Computed values

| crystal | symmetry | system | method | remark | result |
|---|---|---|---|---|---|
| orthorhombic CaZnSn intermetallic | Pnma | (001) surface plane, 4.0 Å film | r2SCAN+SOC | - | electron affinity χ 2.29 eV |
| monoclinic Sr₂O₅I | C2 | (001) surface plane, 5.6 Å film | vdW-DF2 | doubtful: it includes the strain energy of another functional's geometry | surface energy per unit area 0.63 J m-2 |
| tetragonal lithium strontium tin selenide (Li₂SrSnSe₄) | I-42m | neutral antisite strontium on the lithium sublattice (Sr_Li), 32-atom cell | HSE06 | - | calculated widest DOS gap near the Fermi level EF 2.421 eV; calculated gap between the highest occupied and lowest unoccupied levels 0.000 eV |
| orthorhombic tantalum platinum selenide (TaPtSe₅) | Cmcm | two-dimensional crystal, 1 layer | rev-vdW-DF2 | doubtful | N(E) within ~0.2 eV of EF 0.256 states/eV per atom |